First-principles data

At the PBE0 level, C8H6Br4 (P-1) shows a calculated electronic band gap of 4.65 eV. According to GW (G₀W₀@LDA), cubic perovskite cesium lead trichloride (+1% (001) biaxial strain) has a calculated electronic band gap of 3.45 eV. According to LC-ωPBE, C3H3BrN2Se3 (P2_1/m) has a calculated electronic band gap of 6.97 eV. At the TPSSh level, MgPb3S4 (C2/m) shows a calculated electronic band gap of 1.18 eV. At the PBEsol+SOC level, Gd4Fe3ReSi4 (I-42m) shows a calculated electronic band gap of 0.00 eV. According to evGW0@r²SCAN, InPS (C2/m) has a calculated electronic band gap of 1.97 eV. At the DFT (PBEsol) level, Ta2O5 (tantala) (Pbam) (+2% axial strain along [100] at fixed cross-section) shows a calculated electronic band gap of 2.95 eV. In experiments on unstrained Ta2O5 (phase not stated), the band gap is 3.9 eV. At the DFT (PBEsol) level, TaOsAgO6 (P312) (+2% biaxial strain parallel to (0001), zero out-of-plane strain) shows a calculated electronic band gap of 0.00 eV. At the hybrid DFT (HSE06) level, ordered Hg0.2Zn0.8Te (R3m) (+2% uniaxial deformation along [0001]) shows a calculated electronic band gap of 1.16 eV. At the DD-r²SCANH level, CH3F2NOS (P-1) (under 2 GPa pressure) shows a calculated electronic band gap of 9.49 eV. According to HSE03, α-B (R-3m) (+0.8% uniaxial strain along [11-20]) has a calculated electronic band gap of 1.92 eV. When unstrained B (phase not stated) is measured, the band gap is 1.55 eV (298 K). At the HISS level, Hf6ScGaN (P3m1) shows a calculated electronic band gap of 0.00 eV. According to HSE06@PBE, wurtzite-derived beryllium silicon nitride has a calculated electronic band gap of 6.56 eV. At the DFT (PBEsol) level, ordered Mg0.4Hg0.6Te (I-4m2) shows a calculated electronic band gap of 0.28 eV. At the PBEsol+D3 level, GaSeS (Pmna) shows a calculated electronic band gap of 1.39 eV. At the hybrid DFT (HSE06) level, TiRuBr6 (P-31m) (+0.5% (0001) biaxial strain) shows a calculated electronic band gap of 1.43 eV.